First-principles data

| crystal | space group | system | theory | remark | result | experiment |
|---|---|---|---|---|---|---|
| Zr<sub>4</sub>SiB<sub>2</sub>N<sub>2</sub> | P-6m2 | - | r²SCAN | - | density 6.31 g/cc; formation energy with respect to competing phases 142 meV per atom; cohesive energy per atom 6.79 eV per atom; total density of states (TDOS) at E<sub>F</sub> 0.35 per eV per atom | - |
| Li<sub>2</sub>MgGeSe<sub>4</sub> | I-42m | - | r2SCAN+rVV10 | - | volume per atom 23.7 Å³/atom | - |
| rock-salt SrO | Fm-3m | N-for-O substitution | the study of a defect (r2SCAN, against HSE06's band edges) | - | defect formation energy for a midgap Fermi level, minimized over the allowed atomic chemical potentials 1.06 eV | - |
| Ca3GaO | Pm-3m | - | GGA-PBEsol | the magnetic order is undecided | net spin moment 0.08 μB per atom | - |
| AgInZrF<sub>8</sub> | C2/c | (100) surface | r²SCAN | - | ionization potential (IP) 7.74 eV | - |
| NH<sub>4</sub>Rb<sub>4</sub>Mn<sub>2</sub>Cl<sub>9</sub> | I-4m2 | - | HSE | - | theoretical VBM–CBM gap 5.21 eV | - |
| Ag<sub>8</sub>Cd<sub>3</sub>MnGe<sub>4</sub>Te<sub>8</sub>Se<sub>8</sub> | C2 | - | HSE | - | theoretical VBM–CBM gap 0.80 eV | - |
| Al2Te5 | C2/c | - | rev-vdW-DF2 | - | volume per atom 33.8 Å³/atom | - |
| SrLaMgTaO<sub>6</sub> | Pc | - | r²SCAN | - | theoretical smallest direct band-gap energy E<sub>g</sub>,dir 4.64 eV | - |
| Cs<sub>2</sub>(N<sub>3</sub>)I | I4/mmm | C-for-N substitution | r2SCAN+rVV10, against HSE06's band edges | - | position of the defect's donor level below E<sub>CBM</sub> 3.03 eV; acceptor charge transition level referenced to the VBM 2.32 eV; deepest defect level measured from the nearest band edge 2.32 eV | - |
| Al3TaO7 | P-1 | (011) surface | r²SCAN | - | ionization potential (IP) 7.86 eV | - |
| Zr3TaC4 | Pm-3m | - | r²SCAN | - | modulus of rigidity (G) 197 GPa; E 471 GPa | - |
| SnGe<sub>2</sub>Si | I-42d | - | r²SCAN | - | volume per atom 24.6 Å³/atom | - |
| PdIn7V7O28(SO4) | P1 | - | r2SCANh | - | formation energy per atom -2.13 eV per atom | - |
| CoTi<sub>2</sub>O<sub>2</sub>(PO<sub>4</sub>)<sub>2</sub> | P2<sub>1</sub>/c | - | r2SCAN+U | - | B<sub>0</sub> 105 GPa | - |
| alpha-Cs<sub>2</sub>MoO<sub>4</sub> | Pnma | - | r²SCAN | - | modulus of rigidity (G) 8 GPa; E 21 GPa | - |
| LuF<sub>3</sub> | P-3c1 | - | r²SCAN | - | density 8.79 g/cc; formation energy with respect to competing phases 46 meV per atom; cohesive energy per atom 6.09 eV per atom | LuF3 (orthorhombic, Pnma): density = 8.3 g/cm³ (298 K) |
| Sm(HCO<sub>2</sub>)<sub>3</sub> | R3m | - | G0W0 from r2SCAN | 4f levels left out | theoretical E<sub>g</sub> (G0W0) 7.69 eV | - |
| Mg<sub>21</sub>Ta<sub>10</sub>N<sub>30</sub> | Cm | - | GGA-PBEsol | - | modulus of rigidity (G) 111 GPa; E 277 GPa | - |
| CaCu<sub>2</sub>SnSe<sub>4</sub> | I-4 | (101) surface | r²SCAN | - | surface energy γ 0.33 J m⁻² | - |
| BaSrZrNbO<sub>6</sub> | F-43m | neutral vacancy on the Zr sublattice, Zr-rich | r²SCAN | - | formation energy E<sub>f</sub> 2.92 eV | - |
| Mg2ZnTeSe2 | Imm2 | - | r2SCAN+rVV10 | - | modulus of rigidity (G) 19 GPa; E 50 GPa | - |
| Tb<sub>3</sub>Pd<sub>3</sub>Ga<sub>8</sub> | Imm2 | (100) surface | r²SCAN | on (100), with the saddle 0.04 eV below the gas | r²SCAN barrier height E<sub>b</sub> for dissociative chemisorption of gaseous H<sub>2</sub> 0 eV | - |
| Nd4Ti26N39 | C2/m | - | r²SCAN | 4f moments left out | net spin moment 0.00 μB per atom | - |